Calculated properties

Q: What does r2SCAN+rVV10 give for monoclinic PdAuTe<sub>4</sub> (P2/m, #10)?
A: The minimum palladium–tellurium bond distance d<sub>min</sub> is 2.73 angstrom and the minimum gold–tellurium bond distance d<sub>min</sub> is 2.74 angstrom.

Q: What does DFT-r2SCAN give for rhombohedral Li<sub>7</sub>PaSe<sub>6</sub> (R3, #146)?
A: The minimum lithium–selenium bond distance d<sub>min</sub> is 2.52 angstrom and the minimum protactinium–selenium bond distance d<sub>min</sub> is 2.77 angstrom.

Task: estimate the DFT-r2SCAN result for BaCaHfSnO6 (F-43m).
Answer: minimum tin–oxygen bond distance d<sub>min</sub> 2.04 angstrom, minimum hafnium–oxygen bond distance d<sub>min</sub> 2.06 angstrom, minimum barium–oxygen bond distance d<sub>min</sub> 2.90 angstrom and minimum calcium–oxygen bond distance d<sub>min</sub> 2.90 angstrom

Q: What does DFT-r2SCAN give for tetragonal Pd<sub>3</sub>Cd (I4/mmm, #139)?
A: The minimum palladium–cadmium bond distance d<sub>min</sub> is 2.82 angstrom and the NN Pd–Pd separation is 2.82 angstrom.

Q: What does r2SCAN+U give for monoclinic Fe<sub>4</sub>O(PO<sub>4</sub>)<sub>2</sub> (P2<sub>1</sub>/c, #14)?
A: The minimum phosphorus–oxygen bond distance d<sub>min</sub> is 1.52 angstrom and the minimum iron–oxygen bond distance d<sub>min</sub> is 1.93 angstrom.

Q: What does DFT-r2SCAN give for tetragonal Ti<sub>2</sub>Mn<sub>2</sub>CoIrSi<sub>2</sub> (P-4m2, #115)?
A: The minimum titanium–cobalt bond distance d<sub>min</sub> is 2.47 angstrom, the minimum titanium–manganese bond distance d<sub>min</sub> is 2.47 angstrom, the minimum manganese–silicon bond distance d<sub>min</sub> is 2.49 angstrom and the minimum iridium–silicon bond distance d<sub>min</sub> is 2.52 angstrom.

Task: estimate the r2SCAN+U+rVV10 result for Br₆CsPbV (#5).
Answer: minimum vanadium–bromine bond distance d<sub>min</sub> 2.56 angstrom, minimum lead–bromine bond distance d<sub>min</sub> 3.00 angstrom and minimum cesium–bromine bond distance d<sub>min</sub> 3.55 angstrom

Q: What does r2SCAN+U give for trigonal CdScPuO<sub>6</sub> (P-31c, #163)?
A: The minimum plutonium–oxygen bond distance d<sub>min</sub> is 2.00 angstrom, the minimum scandium–oxygen bond distance d<sub>min</sub> is 2.11 angstrom and the minimum cadmium–oxygen bond distance d<sub>min</sub> is 2.34 angstrom.

Q: What does DFT-r2SCAN give for Rh2PdSn4 (R-3m)?
A: The minimum rhodium–tin bond distance d<sub>min</sub> is 2.63 angstrom and the minimum palladium–tin bond distance d<sub>min</sub> is 2.78 angstrom.

Q: What does DFT-r2SCAN give for tetragonal TaMn<sub>2</sub>Pd<sub>9</sub> (P4/mmm, #123)?
A: The minimum manganese–palladium bond distance d<sub>min</sub> is 2.72 angstrom, the NN Pd–Pd separation is 2.74 angstrom and the minimum tantalum–palladium bond distance d<sub>min</sub> is 2.74 angstrom.

Q: What does r2SCAN+rVV10 give for triclinic C<sub>16</sub>H<sub>36</sub>N<sub>4</sub>NiO<sub>4</sub>P<sub>2</sub>S<sub>4</sub> (P-1, #2)?
A: The minimum phosphorus–sulfur bond distance d<sub>min</sub> is 2.01 angstrom and the minimum nickel–sulfur bond distance d<sub>min</sub> is 2.20 angstrom.

Q: What does DFT-r2SCAN give for orthorhombic Ca<sub>3</sub>In<sub>2</sub>Ga<sub>9</sub> (Immm, #71)?
A: The NN Ga–Ga separation is 2.50 angstrom, the minimum indium–gallium bond distance d<sub>min</sub> is 2.80 angstrom and the minimum calcium–gallium bond distance d<sub>min</sub> is 3.19 angstrom.

Task: estimate the r2SCAN+U result for monoclinic Tl<sub>4</sub>CePu<sub>3</sub>O<sub>12</sub> (C2/m, #12).
Answer: minimum plutonium–oxygen bond distance d<sub>min</sub> 1.95 angstrom, minimum cerium–oxygen bond distance d<sub>min</sub> 2.20 angstrom and minimum thallium–oxygen bond distance d<sub>min</sub> 3.04 angstrom

Task: estimate the r2SCAN+U result for monoclinic Ag<sub>2</sub>Ni<sub>2</sub>AsO<sub>6</sub> (C2/m, #12).
Answer: minimum arsenic–oxygen bond distance d<sub>min</sub> 1.81 angstrom, minimum nickel–oxygen bond distance d<sub>min</sub> 2.02 angstrom and minimum silver–oxygen bond distance d<sub>min</sub> 2.10 angstrom

Task: estimate the r2SCAN+rVV10 result for monoclinic RaTeF (C2/m, #12).
Answer: NN Te–Te separation 2.74 angstrom and minimum radium–fluorine bond distance d<sub>min</sub> 2.77 angstrom

Task: estimate the DFT-r2SCAN result for Ca2Rh3Ir (R-3m).
Answer: minimum rhodium–iridium bond distance d<sub>min</sub> 2.64 angstrom and minimum calcium–rhodium bond distance d<sub>min</sub> 3.08 angstrom

Q: What does r2SCAN+rVV10 give for C16H19BrO2S (P-1)?
A: The minimum carbon–hydrogen bond distance d<sub>min</sub> is 1.08 angstrom, the NN C–C separation is 1.36 angstrom, the minimum carbon–oxygen bond distance d<sub>min</sub> is 1.37 angstrom, the minimum oxygen–sulfur bond distance d<sub>min</sub> is 1.50 angstrom and the minimum carbon–bromine bond distance d<sub>min</sub> is 1.90 angstrom.

Q: What does DFT-r2SCAN give for rhombohedral K<sub>5</sub>HF<sub>4</sub> (R-3m, #166)?
A: The minimum potassium–fluorine bond distance d<sub>min</sub> is 2.67 angstrom and the minimum potassium–hydrogen bond distance d<sub>min</sub> is 2.76 angstrom.

Task: estimate the DFT-r2SCAN result for trigonal ZrMn<sub>2</sub>C<sub>2</sub> (P-3m1, #164).
Answer: minimum manganese–carbon bond distance d<sub>min</sub> 1.99 angstrom and minimum zirconium–carbon bond distance d<sub>min</sub> 2.45 angstrom

Q: What does DFT-r2SCAN give for Sr2OsH6 (Fm-3m)?
A: The minimum osmium–hydrogen bond distance d<sub>min</sub> is 1.72 angstrom and the minimum strontium–hydrogen bond distance d<sub>min</sub> is 2.70 angstrom.

Task: estimate the r2SCAN+rVV10 result for CdSnSbAs (I212121).
Answer: minimum tin–arsenic bond distance d<sub>min</sub> 2.65 angstrom, minimum cadmium–arsenic bond distance d<sub>min</sub> 2.67 angstrom and minimum cadmium–antimony bond distance d<sub>min</sub> 2.79 angstrom

Task: estimate the r2SCAN+U result for tetragonal Ba<sub>4</sub>Fe<sub>3</sub>MoO<sub>12</sub> (P4/mmm, #123).
Answer: minimum molybdenum–oxygen bond distance d<sub>min</sub> 1.90 angstrom, minimum iron–oxygen bond distance d<sub>min</sub> 1.91 angstrom and minimum barium–oxygen bond distance d<sub>min</sub> 2.80 angstrom

Q: What does DFT-r2SCAN give for orthorhombic Ti<sub>3</sub>PdPt<sub>2</sub> (Cmmm, #65)?
A: The minimum titanium–platinum bond distance d<sub>min</sub> is 2.77 angstrom and the minimum titanium–palladium bond distance d<sub>min</sub> is 2.78 angstrom.

Q: What does r2SCAN+rVV10 give for TeSe (P212121)?
A: The minimum tellurium–selenium bond distance d<sub>min</sub> is 2.53 angstrom.